{"compound": "2H-aluminum nitride", "system": "Zr_Al–Mg_Al, charge +1, spin 1/2, about Cs symmetry, nucleus: N with 4 Al at 1.89 Å, 2.9 Å from the atom with the most spin", "method": "HSE", "principal ¹⁴N hyperfine value (smallest in size) [MHz]": -0.88, "principal ¹⁴N hyperfine value (middle in size) [MHz]": -0.91, "principal ¹⁴N hyperfine value (largest in size) [MHz]": 8.92, "core-polarization part of the isotropic ¹⁴N hyperfine coupling [MHz]": -3.15}